{"formula": "MnFe", "sg": "P-3m1", "xc": "r²SCAN", "Mn 3d partial density of states at the Fermi level per eV per Mn atom": 0.45, "Fe 3d partial density of states at the Fermi level per eV per Fe atom": 0.92}
{"formula": "ZnAuPd14", "sg": "Amm2, no. 38", "xc": "r²SCAN", "Pd 4d partial density of states at the Fermi level per eV per Pd atom": 1.12, "Au 5d partial density of states at the Fermi level per eV per Au atom": 0.29, "Zn 3d partial density of states at the Fermi level per eV per Zn atom": 0.005}
{"formula": "Y2PdAgGa4", "sg": "Amm2", "xc": "r²SCAN", "Y 4d partial density of states at the Fermi level per eV per Y atom": 0.50, "Pd 4d partial density of states at the Fermi level per eV per Pd atom": 0.12, "Ag 4d partial density of states at the Fermi level per eV per Ag atom": 0.049, "Ga 4s partial density of states at the Fermi level per eV per Ga atom": 0.022, "Ga 4p partial density of states at the Fermi level per eV per Ga atom": 0.17}
{"formula": "Y6C2OS3", "sg": "C2/m", "xc": "r²SCAN", "Y 4d partial density of states at the Fermi level per eV per Y atom": 0.44, "C 2p partial density of states at the Fermi level per eV per C atom": 0.079, "O 2p partial density of states at the Fermi level per eV per O atom": 0.037, "S 3p partial density of states at the Fermi level per eV per S atom": 0.057}
{"formula": "Pt2MoMg", "sg": "P4/mmm, no. 123", "xc": "r²SCAN", "Mo 4d partial density of states at the Fermi level per eV per Mo atom": 1.07, "Pt 5d partial density of states at the Fermi level per eV per Pt atom": 0.30}
{"formula": "RhAu5", "sg": "Cm", "xc": "r²SCAN", "Rh 4d partial density of states at the Fermi level per eV per Rh atom": 1.35, "Au 5d partial density of states at the Fermi level per eV per Au atom": 0.10}
{"formula": "Ca8Al2Bi", "sg": "Immm", "xc": "r²SCAN", "Ca 3d partial density of states at the Fermi level per eV per Ca atom": 0.46, "Al 3p partial density of states at the Fermi level per eV per Al atom": 0.20, "Bi 6s partial density of states at the Fermi level per eV per Bi atom": 0.022, "Bi 6p partial density of states at the Fermi level per eV per Bi atom": 0.081}
{"formula": "UAu2Rb2Te4", "sg": "C2/m, no. 12", "xc": "r2SCAN+rVV10", "Au 5d partial density of states at the Fermi level per eV per Au atom": 0.025, "U 6d partial density of states at the Fermi level per eV per U atom": 0.083, "U 5f partial density of states at the Fermi level per eV per U atom": 1.77, "Te 5s partial density of states at the Fermi level per eV per Te atom": 0.003, "Te 5p partial density of states at the Fermi level per eV per Te atom": 0.11}